Calculated properties

compound, case, theory, remark, result
"initially bare Ru(0001), then modified (added Br: 1.3 per nm²)", "recoil ejection of Br from the surface, kick along the outward normal to the Br atom, which has 3 Br-Ru bonds to the surface and is outermost, 0.76 nm² cell at 0 K", RPBE on r2SCAN geometries, the same calculation in r2SCAN missed its lab check on differences between elements' cohesive energies, unrelaxed removal energy of neutral Br (all atoms fixed) 3.12 eV
monolayer of WSe2, "recoil ejection of Se from the surface, kick 50° from the outward normal at a random open azimuth to the Se atom, which has 3 Se-W bonds to the surface and is outermost, 1.51 nm² cell at 0 K", r2SCAN, not checked against measurements, unrelaxed removal energy of neutral Se (all atoms fixed) 5.82 eV
"β-Ga2O3(010) (clean, reconstructed surface)", "recoil ejection of O from the surface, O on top of the slab, bound to the surface by 2 O-Ga bonds, kicked 50° off the outward normal along a random unobstructed azimuth, 1.37 nm² lateral cell, 0 K", r2SCAN+rVV10 on r2SCAN geometries, not checked against measurements, unrelaxed removal energy of neutral O (all atoms fixed) 6.38 eV
uncovered amorphous InGaZnO4 surface, "recoil ejection of O from the surface, kick along the outward normal to O, 1 O-Zn and 2 O-Ga bonds to the surface, 0.90 Å below the highest atom, 1.16 nm² cell at 0 K", r2SCAN, not checked against measurements; a learned potential made the glass, unrelaxed removal energy of neutral O (all atoms fixed) 7.34 eV
"hydroxylated anatase TiO2(001), with 4.7 terminal OH per nm²", "recoil ejection of OH from the surface, center-of-mass impulse on OH along the outward normal, with its O atom 0.75 Å below the highest atom and 1 O-Ti bond to the substrate, cell area 1.28 nm², T = 0 K", PBEsol on r2SCAN geometries, not checked against measurements, energy cost of removing a neutral OH group with both fragment and surface held rigid 5.58 eV
(111)-oriented aluminum with 1.2 × 10¹⁴ oxygen atoms/cm² added to its bare surface, "recoil ejection of Al from the surface, outward kick perpendicular to the surface on the Al atom (9 Al-Al plus 1 Al-O surface bonds, 0.76 Å below the top atom), 0.83 nm² supercell at 0 K", r2SCAN+rVV10 on r2SCAN geometries, the same calculation in r2SCAN missed its lab check on differences between elements' cohesive energies, unrelaxed removal energy of neutral Al (all atoms fixed) 5.11 eV
"Si(111) with one Si-H bond per outermost atom, of which 2.6 per nm² are converted to Si-I", "recoil ejection of I from the surface, iodine at the very top of the slab, attached through 1 I–Si bond, recoiling perpendicularly outward, 0 K, 1.15 nm² cell", r2SCAN+rVV10 on r2SCAN geometries, the same calculation in r2SCAN missed its lab check on differences between elements' cohesive energies, unrelaxed removal energy of neutral I (all atoms fixed) 3.27 eV
reconstructed OH-terminated amorphous SiO2, "recoil ejection of Si from the surface, kick along the outward normal to the Si atom and not to its ligands, which has 4 Si-O bonds to the surface or its ligands and lies 2.57 Å below the highest atom, 1.45 nm² cell at 0 K", HSE06 on r2SCAN geometries, not checked against measurements; a learned potential made the glass, unrelaxed removal energy of neutral Si (all atoms fixed) 21.03 eV
"initially bare cubic TaN(100), then modified (N replaced by 3 F: 1.3 per nm²)", "recoil ejection of F from the surface, fluorine at the very top of the slab, attached through 1 F–Ta bond, recoiling perpendicularly outward, 0 K, 0.77 nm² cell", r2SCAN+rVV10 on r2SCAN geometries, not checked against measurements, unrelaxed removal energy of neutral F (all atoms fixed) 6.16 eV
Si0.5Ge0.5(100)-(2×1):Cl surface with one Cl bonded to each dimer atom, "recoil ejection of SiCl from the surface, outward normal recoil direction for the entire SiCl unit, held by 2 Si-Si and 1 Si-Ge bonds to the surface, Si 2.10 Å below the uppermost atom, 1.22 nm² slab at 0 K", r2SCAN+rVV10 on r2SCAN geometries, not checked against measurements, energy cost of removing a neutral SiCl group with both fragment and surface held rigid 6.28 eV
"amorphous HfO2 with 6.7 OH per nm², then with OH replaced by F at 5.0 per nm²", "recoil ejection of HfF from the surface, HfF kicked collectively along the outward normal, 3 Hf–O + 2 Hf–F bonds to the surface, Hf depth 1.91 Å below the top atom, cell area 1.19 nm², 0 K", RPBE on r2SCAN geometries, not checked against measurements; a learned potential made the glass, energy cost of removing a neutral HfF group with both fragment and surface held rigid 18.09 eV
(111)-oriented copper with 1.5 × 10¹⁴ hydrogen atoms/cm² added to its bare surface, "recoil ejection of Cu from the surface, outward kick perpendicular to the surface on the Cu atom (9 Cu-Cu plus 1 Cu-H surface bonds, 0.96 Å below the top atom), 0.66 nm² supercell at 0 K", r2SCAN+rVV10 on r2SCAN geometries, the same calculation in r2SCAN missed its lab check on differences between elements' cohesive energies, unrelaxed removal energy of neutral Cu (all atoms fixed) 5.09 eV
"4H-SiC(0001), with one H on each top Si atom", "recoil ejection of H from the surface, kick along the outward normal to the H atom, which has 1 H-Si bond to the surface and is outermost, 0.98 nm² cell at 0 K", RPBE on r2SCAN geometries, not checked against measurements, unrelaxed removal energy of neutral H (all atoms fixed) 3.75 eV
"monolayer of MoS2, then modified (S replaced by 2 O: 2.9 per nm²)", "recoil ejection of SO from the surface, SO recoiling as a unit along the outward normal, bound to the surface by 2 S–O bonds, its S initially 0.87 Å below the uppermost atom, 1.40 nm² supercell at 0 K", PBEsol on r2SCAN geometries, not checked against measurements, energy cost of removing a neutral SO group with both fragment and surface held rigid 3.66 eV
"initially bare W(110), then modified (added H: 14.2 per nm²)", "recoil ejection of H from the surface, kick along the outward normal to the H atom, which has 3 H-W bonds to the surface and is outermost, 0.85 nm² cell at 0 K", r2SCAN, this method missed its lab check on differences between elements' cohesive energies, unrelaxed removal energy of neutral H (all atoms fixed) 3.13 eV
GaP(110) surface without adsorbates, "recoil ejection of P from the surface, PKA: P with 4 P–Ga bonds to the surface, depth from topmost atom: 2.13 Å, direction: outward normal, cell: 1.25 nm², temperature: 0 K", r2SCAN+rVV10 on r2SCAN geometries, not checked against measurements, unrelaxed removal energy of neutral P (all atoms fixed) 7.41 eV
"bare NiSi(010), in the setting Pnma, whose b is the shortest axis", "recoil ejection of Ni from the surface, outward kick perpendicular to the surface on the Ni atom (3 Ni-Ni plus 4 Ni-Si surface bonds, 0.03 Å below the top atom), 1.13 nm² supercell at 0 K", r2SCAN, not checked against measurements, unrelaxed removal energy of neutral Ni (all atoms fixed) 5.96 eV
(110)-oriented molybdenum with 7.2 × 10¹⁴ sulfur atoms/cm² added to its bare surface, "recoil ejection of MoS from the surface, outward-normal kick to the whole MoS group incl. shared ligands, 10 Mo-Mo, 1 Mo-S and 3 S-Mo bonds to the surface, Mo 1.72 Å below the highest atom, 0.84 nm² cell, 0 K", r2SCAN, this method missed its lab check on differences between elements' cohesive energies, energy cost of removing a neutral MoS group with both fragment and surface held rigid 10.22 eV